Calculated properties

## freestanding Hf0.5Zr0.5O2 membrane with (110) faces and 8 cation layers, derived from the polar oIII polymorph (Pca2_1), pristine surfaces, applied biaxial strain +3%, c-axis polarization, Hf and Zr occupying alternate cation planes
r2SCAN+rVV10 results
remark: the same calculation in HSE06 missed its lab check; the k-mesh can miss a band edge
IP (bulk VBM, average of both sides): 6.17 eV

## gas-phase ion-pair dissociation e⁻ + MoCl4I → MoCl3I⁺ + Cl⁻ + e⁻
r2SCAN-D4//ωB97X-D3(BJ) results
remark: not checked against measurements
thermodynamic threshold (T = 0 K): 6.86 eV

## CH3CHC* dissociation to CH2CHC* + H* on Ni-terminated δ-Ni2Si(100) (cell axes ordered b < a < c)
RPBE//rev-vdW-DF2 results
activation energy (Ea) relative to the adsorbed reactant state: 1.14 eV

## Si-Cl acid hydrolysis of Si(SiH3)3-Cl with H3O⁺ (halogen-etched Si cluster model, aqueous), 3 additional explicit water molecules, 1 M etchant, associative mechanism
PBE0-D3(BJ)/SMD//B3LYP-D4 results
remark: this method missed its lab check; in ωB97M-V/SMD it lies below a neighboring minimum, so is no barrier from that side; probably too high, as the hydronium must stay beside the bond
Gibbs free energy of the first transition state (Si-O bond formation) relative to the separated reactants at 25 °C: 63.7 kJ/mol

## m-HfO2, selenium atom occupying an oxygen lattice site, Wyckoff position 4e, coordinated by 3 Hf and 1 O at an average distance of 2.19 Å
r2SCAN results
shortest Se–Hf bond length, q = 0: 2.44 Å
off-centre displacement of the Se atom at charge 0: 0.82 Å
shortest Se–Hf bond length, q = -2: 2.42 Å
off-centre displacement of the Se atom at charge -2: 1.16 Å

## the gas-phase dissociative electron attachment e⁻ + NiCl2(py) → NiCl2⁻ + pyridine, py: pyridine
B2GP-PLYP-D3(BJ)//ωB97X-D3(BJ) results
remark: not checked against measurements
thermodynamic threshold (T = 0 K): -1.93 eV

## a-InGaZnO (In:Ga:Zn = 3:1:1), In atom (neighbours O at 2.10, 2.12, 2.28 and 2.30 Å; nearest metal Ga at 3.22 Å; 2.1 Å from the defect) with the most spin in its sphere at an O vacancy (charge +1; the missing O was bonded to 4 In; nearest metals In at 2.1 Å, In at 2.2 Å, In at 2.6 Å, In at 2.6 Å and In at 3.7 Å)
r2SCAN results
remark: not checked against measurements; a learned potential made the glass; the structure isn't a minimum in HSE06; it may ionize in a larger cell; this method's Ga and In couplings were 30 to 70% too small in two measured radicals; the isotropic part lacks core polarization; this form is never the stable one in HSE06
isotropic ¹¹⁵In HFCC: 2393 MHz
smallest-magnitude principal value of the ¹¹⁵In hyperfine tensor: 2339 MHz
principal hyperfine parameter Aii of ¹¹⁵In (second largest in magnitude): 2346 MHz
largest-magnitude eigenvalue of the In-115 hyperfine matrix: 2492 MHz

## CC(O)O* → CO2* + C* on Mo(321)
optB88-vdW//rev-vdW-DF2 results
remark: the same calculation in rev-vdW-DF2 missed its lab check; the saddle has no imaginary mode on a rigid slab; the barrier may be too low, as DFT didn't follow the whole path
activation energy (Ea) relative to the adsorbed reactant state: 0.93 eV

## bare Cu(111) versus methylated amorphous SiO2 (a model of SiOCH), with 2.8 Si-CH3 and 1.4 OH per nm², initial uptake of HfCl4 after the inhibitor pyridine (100 Pa; a full layer wherever it stays), at 10 Pa precursor
transition-state theory on r2SCAN+rVV10 (no better than guessing on published processes) results
remark: this method missed its lab check on sticking probabilities; first steps on ideal surfaces, not a film's selectivity; one patch of a glass that a learned potential made; the limits are for a further step that takes 1 s or no time; the slab may have a lower form; this approach missed its lab check on selectivity; uptake on Cu(111) is rough
lower limit of log10 r_uptake(Cu(111)) − log10 r_uptake(SiOCH) at 150 °C: -20.0
lower limit of log10 r_uptake(Cu(111)) − log10 r_uptake(SiOCH) at 250 °C: -18.5
lower limit of log10 r_uptake(Cu(111)) − log10 r_uptake(SiOCH) at 350 °C: -5.4
upper estimate of log10 of the uptake rate on Cu(111) relative to SiOCH at 150 °C: -10.0
upper estimate of log10 of the uptake rate on Cu(111) relative to SiOCH at 250 °C: -8.0
upper estimate of log10 of the uptake rate on Cu(111) relative to SiOCH at 350 °C: 1.8

## otherwise H-terminated Si(110), band of the bend of SiH bonded to Ge and two Si (2 modes per cell) at the reacting site after the step Si2H6(g) → Si2H5* + H* (at two bonded surface atoms (bare Ge and bare Ge)), computational cell 1.3 nm² in area
r2SCAN+rVV10 results
remark: the product may have lower forms
lowest harmonic frequency in the band: 627 cm⁻¹
ν̃_harm of the band's highest-wavenumber component: 632 cm⁻¹

## zinc-blende GaP in F-43m, arsenic interstitial
G₀W₀@r2SCAN + r2SCAN relaxation energies results
remark: a lower state may be missing; not converged with the cell's size; not checked against measurements
E(0/-) - E_VBM: 1.46 eV

## bare C54-TiSi2(001), Cl atom (in Cl3Ti; bonded to Ti, and to Ti of the surface; one of 3 alike) of reacted TiCl4 (split into Cl3Ti (on Si and Ti) and Cl (on Ti)), coverage 0.64 per nm²
r2SCAN+rVV10 results
remark: the thin slab distorts; the surface is metastable, as it has a lower form; other products may be lower
Cl-Ti bond distance: 2.35 Å
r(Cl_ads–Ti_surf): 2.46 Å
vertical distance above the highest heavy atom of the adsorbate-free surface: 2.5 Å

## the reaction AlH(CH3)2* → Al(CH3)2* + H* on Al/Rh-terminated RhAl(110)
harmonic transition-state theory on r2SCAN+rVV10//rev-vdW-DF2 results
remark: the same calculation in rev-vdW-DF2 missed its lab check on barriers
common logarithm of the rate constant of the back reaction in s⁻¹ per site, at 300 °C and unit coverages: 13.0
log10 of the probability of reaction per surface impingement from the gas at 300 °C: 0.0

## reaction Ti(N(CH3)2)CpN* + H* → TiCpN* + HN(CH3)2* on N/Ti-terminated TiN(100)
rev-vdW-DF2 results
remark: the saddle is only one stage's, and another may be higher; DFT didn't follow the whole path
titanium-nitrogen distance in the activated complex (bond being broken): 4.01 Å
N···H distance in the TS geometry (bond making): 1.03 Å
modulus of the imaginary harmonic frequency of the transition structure on a rigid slab: 121 cm⁻¹
q_ads(TS), net Bader charge: -0.38 e
ZPE correction to Ea,fwd: 0.12 eV

## amorphous MgSiO3, reaction Si-O + HF → Si-F + H-O of one molecule with one Si-O bond, at one 1.64 Å bond picked for a low transition state, with the attacked Si bonded to 4 O, and the leaving O to 1 Si and 2 Mg at angles of 125° and 141° to the bond
r2SCAN+rVV10 results
remark: this method missed its lab check on reaction energies; a learned potential made the glass; other bonds change too; the search is unsure in glasses with a metal; the molecule splits at another bond first
reaction energy ΔE referenced to the isolated molecule and the bare glass, negative if favorable: -1.09 eV

## bare, unpassivated amorphous InGaZnO4, surface Zn atom (bonded to 3 O, and to O of the adsorbate; 1.5 Å below the adsorbate-free surface's top heavy atom) beside intact adsorbed AlMe2(OiPr), 0.86 nm⁻² coverage
PBEsol ΔSCF on r2SCAN+rVV10 geometries results
remark: its lab check passed, but had no case like this; one small patch, and a learned potential made the glass
Zn 2p3/2 relative binding energy (substrate line set to zero): 0.10 eV